Computed values

- Ga8Te3S5 in P1, P substituting for S (site 4 of 5), 1 in 10: rVV10 (remark: doubtful) net spin moment of the cell 0.324 μB, largest spin moment on one atom 0.047 μB